Si: the Si(001) surface with 1 B, 2 P and 2 H added, and 2 Si removed, structure 28fdd9 was studied in PBEsol, where its energy from the start equals -0.34 eV.
Within PBEsol, HfO2: the (−111) surface of monoclinic HfO2 with 2 F and 2 H added, and 1 O removed, structure 59d949 is found to have an energy from the start of -2.82 eV.
Within r2SCAN meta-GGA, SiC: 4H-SiC with 1 N and 1 H added, structure 9fb516 is found to have an energy from the start of -3.07 eV.
SiO2: α-quartz with 3 Ge and 1 O added, and 3 Si removed, in charge state −2, structure fd4b5b was studied in PBEsol, where its energy from the start equals -1.23 eV.
Within r2SCAN meta-GGA, Al2O3: α-Al2O3 with 1 C and 1 N added, and 1 Al and 2 O removed, structure bc6945 is found to have an energy from the start of -1.62 eV.
Within PBEsol, GaN: GaN with 2 N and 2 H added, in charge state +2, structure 69f789 is found to have an energy from the start of 1.87 eV.
Within PBEsol, GaAs: GaAs with 1 B and 2 H added, and 1 Ga removed, in charge state −2, structure 584f11 is found to have an energy from the start of -0.23 eV.
Within PBEsol, WS2: monolayer WS2 with 1 Au, 1 P and 1 W added, and 2 S removed, structure a56819 is found to have an energy from the start of -0.16 eV.
Within PBEsol, MoS2: monolayer MoS2 with 1 Cl and 1 H added, and 1 S removed, structure daf1de is found to have an energy from the start of -0.24 eV.
Cu: the Cu(111) surface with 1 Cl, 2 O and 1 H added, structure b113ee was studied in r2SCAN meta-GGA, where its energy from the start equals -0.97 eV.
ZrO2: monoclinic ZrO2 with 1 C, 1 N and 1 H added, and 1 O removed, structure adda6c was studied in r2SCAN meta-GGA, where its energy from the start equals -1.01 eV.
WSe2: monolayer WSe2 with 3 Si added and 2 Se removed, structure 285c5d was studied in PBEsol, where its energy from the start equals -1.51 eV.
Within PBEsol, InP: the InP(110) surface with 2 O and 4 H added, and 1 P removed, structure 96f655 is found to have an energy from the start of -0.30 eV.
Within r2SCAN meta-GGA, Ge: germanium with 1 O, 2 P and 1 H added, and 2 Ge removed, in charge state +1, structure 9363b9 is found to have an energy from the start of 0.23 eV.